Computed values

Compound & Space group & System & Functional & Remark & Result \\
\hline
BaMg$_6$Ag$_2$ & P4/mmm & neutral magnesium-on-silver antisite (MgAg), 36-atom cell & PBEsol & - & density of states within about 0.4 eV of the Fermi level 0.506 states/eV per atom \\
La4SnAsS2 & P2/m & neutral La vacancy (next to 1 As, 3 S and 2 Sn), 32-atom cell & HSE06 & - & density of states within about 0.4 eV of the Fermi level 0.260 states/eV per atom \\
ordered PtS$_{0.25}$Se$_{1.75}$ & P3m1 & bromine at the selenium position (BrSe) (site 1 of 7), 1 in 21 & r2SCAN+D3(BJ) & - & density of states within about 0.4 eV of the Fermi level 0.266 states/eV per atom \\
In6NPSb4 & Pmm2 & - & AM05 & - & density of states within about 0.4 eV of the Fermi level 0.121 states/eV per atom \\
ordered Hf$_{0.5}$Ti$_{0.5}$Cr$_2$ & F-43m & - & PBEsol & - & density of states within about 0.4 eV of the Fermi level 0.693 states/eV per atom \\
MgV$_4$O$_{10}$ & Amm2 & - & r²SCAN & - & density of states within about 0.4 eV of the Fermi level 0.191 states/eV per atom; spin polarisation near the Fermi level 94.33 %; largest spin moment on one atom 0.663 μB \\
RhPtNi2Ge2 & P4mm & - & r²SCAN & - & density of states within about 0.4 eV of the Fermi level 0.470 states/eV per atom \\
VF$_3$ & Pm-3m & neutral fluorine vacancy (Vac$_{F}$), 32-atom cell & PBEsol & - & density of states within about 0.4 eV of the Fermi level 0.610 states/eV per atom; spin polarisation near the Fermi level 99.99 %; net spin moment of the cell 17 μB; largest spin moment on one atom 1.802 μB \\
RuIr2Si2 & P-3m1 & Pd substituting for Ir, 1 in 12 & r²SCAN & - & density of states within about 0.4 eV of the Fermi level 0.484 states/eV per atom \\
ordered Ta$_{1.25}$Nb$_{0.75}$C & Cm & - & AM05 & - & density of states within about 0.4 eV of the Fermi level 0.353 states/eV per atom \\
2H-NbS$_2$ & P6$_3$/mmc & - & rVV10 & - & density of states within about 0.4 eV of the Fermi level 0.731 states/eV per atom \\
TiAgAl$_2$ & P4/mmm & neutral titanium vacancy (VTi), 32-atom cell & HSEsol & - & density of states within about 0.4 eV of the Fermi level 0.338 states/eV per atom \\
3R-CuFeO$_2$ & - & zinc at the copper position (ZnCu), 25% Zn & r²SCAN & doubtful: two programs disagree under PBEsol & density of states within about 0.4 eV of the Fermi level 0.374 states/eV per atom; spin polarisation near the Fermi level -99.01 % \\
Mg$_4$LaIr$_2$ & P4$_2$/mnm & - & BEEF-vdW & - & density of states within about 0.4 eV of the Fermi level 0.415 states/eV per atom \\
S7SeV2W2 & P3m1 & - & HSE06+D3(BJ) & - & density of states within about 0.4 eV of the Fermi level 0.036 states/eV per atom; spin polarisation near the Fermi level 17.10 %; largest spin moment on one atom 1.092 μB \\
RhAgTe$_4$ & P2/m & antimony at the silver position (SbAg), 1 in 4 & LDA & - & density of states within about 0.4 eV of the Fermi level 0.433 states/eV per atom \\
WMo$_2$O$_8$ & - & 2D sheet & optPBE-vdW & - & density of states within about 0.4 eV of the Fermi level 0.283 states/eV per atom \\
Nb2PtNi & P4/mmm & - & r²SCAN & - & density of states within about 0.4 eV of the Fermi level 0.692 states/eV per atom \\
Ca$_3$Al$_4$Sn$_2$ & P31m & magnesium at the tin position (MgSn), 1 in 6 & HSE06 & - & density of states within about 0.4 eV of the Fermi level 0.310 states/eV per atom \\
Ru$_6$Al$_5$P & C2/m & zinc at the aluminum position (ZnAl) (site 2 of 3), 1 in 10 & HSE06 & - & density of states within about 0.4 eV of the Fermi level 0.487 states/eV per atom \\
Nb$_3$Mn$_8$Ir & P3m1 & neutral niobium-on-manganese antisite (NbMn) (site 1 of 4), 36-atom cell & r²SCAN & - & density of states within about 0.4 eV of the Fermi level 1.145 states/eV per atom \\
YRh$_6$Si$_4$ & P-6m2 & - & r2SCAN+SOC & - & density of states within about 0.4 eV of the Fermi level 0.354 states/eV per atom \\
ScAgAl & P-62c & - & HISS & - & density of states within about 0.4 eV of the Fermi level 0.270 states/eV per atom \\
Ti$_3$Pd$_5$ & P4/mmm & - & WC & - & density of states within about 0.4 eV of the Fermi level 0.789 states/eV per atom \\